{"compound": "the reaction CoCp(CO)2* → Co(cyclo[CCHCHCHCH])(CO)2* + H* on Si-terminated CoSi2(111) precovered with 1.3 Co(Cp) per nm²", "system": "1.49 nm² cell", "method": "rev-vdW-DF2", "remark": "this method missed its lab check on clean surfaces' barriers; the clean surface's cell may differ in width; it binds differently on the clean surface", "ΔΔE_TS (covered − clean, each vs. gas phase) [eV]": 0.06}
{"compound": "monoclinic zirconium dioxide", "system": "Al-vacancy pair (AlZr–VO), charge +1, on the O site with 3 Zr at 2.05 to 2.16 Å, atom: Zr with 6 O at 2.04 to 2.22 Å, 2.3 Å from the defect", "method": "r2SCAN meta-GGA", "ground-state Bader charge of Zr [e]": 2.60, "shift in the QTAIM atomic charge of Zr from its value in the defect-free crystal [e]": -0.06}